{"formula": "ZnHg2Te3", "sg": "I212121", "xc": "rVV10", "remark": "doubtful: it includes the strain energy of another functional's geometry", "energy of mixing from ZnTe and HgTe in the P6422 structure [meV/atom]": 8.564}